Simulation summary

Crystal  Symmetry  Theory  Superconducting transition temperature from anisotropic Eliashberg theory [K]
Be2PtLi  Fm-3m  anisotropic Eliashberg theory in PBEsol  2.9
PtCaP  P-6m2  anisotropic Eliashberg theory in PBEsol  2.3
AlScC  Cmcm  anisotropic Eliashberg theory in PBEsol  0.0
MoTaHf  I4mm  anisotropic Eliashberg theory in PBEsol  7.3
In5RhLa  P4/mmm  anisotropic Eliashberg theory in PBEsol  0.0
GaTa7  Im-3m  anisotropic Eliashberg theory in PBEsol  5.4
HgAgMgLi  F-43m  anisotropic Eliashberg theory in PBEsol  0.3
CuLa2Sb2  P-4m2  anisotropic Eliashberg theory in PBEsol  0.0
PdCuBe2  Fm-3m  anisotropic Eliashberg theory in PBEsol  1.0
ScSiS  P4/nmm  anisotropic Eliashberg theory in PBEsol  0.5
NbLiSiAs  P4/nmm  anisotropic Eliashberg theory in PBEsol  0.3
AgLaSi2  Cmcm  anisotropic Eliashberg theory in PBEsol  0.0
GaAg5O2  P-3m1  anisotropic Eliashberg theory in PBEsol  0.0
SnZnK7Rb  P3m1  anisotropic Eliashberg theory in PBEsol  0.0
PdLi2Sb  F-43m  anisotropic Eliashberg theory in PBEsol  0.3
NaBe2P2  P-3m1  anisotropic Eliashberg theory in PBEsol  3.2